Computed values

Mo substituting for Si at the coincidence interface of tetragonal MoSi2(110) with N-terminated TiN(111), substituting for Si 0.1 Å from the interface plane, one antisite atom per 0.71 nm², matched at 4:9 surface cells, rotated by 0.1°, TiN strained by 0.9% and 0.6% / r²SCAN (remark: not checked against measurements; an idealized interface, with no sites tried inside the TiN; the antisite atom relaxes over 1 Å off that site) / segregation energy relative to a substitutional site in bulk MoSi2 (negative = favorable segregation) -2.91 eV
the gas-phase dissociative electron attachment e⁻ + SiF3(NHMe) → SiF3 + NHMe⁻ / ωB97M-V//ωB97X-D3(BJ) (remark: not checked against measurements) / minimum energy thermochemically required for the reaction at 0 K 4.47 eV
amorphous HfO2 with 6.7 OH/nm², reaction MoO2Cl2 → MoO2Cl* + Cl* at a full inhibitor layer of butylphosphonic acid (bound by BuPO3H2 + OH* → PC4H10O3* + H2O; 3.3 per nm²), simulation cell cross-section 1.19 nm² / HSE06-D3(BJ)//r2SCAN+rVV10 (remark: not checked against measurements; an unconfirmed saddle; one patch of a glass that a learned potential made) / E_TS − E(separated reactants) -0.25 eV / activation energy from the adsorbed state 0.57 eV / increase in TS energy caused by the inhibitor, relative to the uninhibited surface, each at its best site 1.59 eV
CH4 adsorbed on amorphous SiO2 with 4.1 OH per nm², coverage 0.69 per nm², intact / RPA@PBEsol//r2SCAN+rVV10 (remark: the same calculation in CCSD(T)-corrected RPA+rSE missed its lab check; one small patch, and a learned potential made the glass; the surface is metastable, as it has a lower form) / E_slab+ads − E_slab − E_ads,free -0.14 eV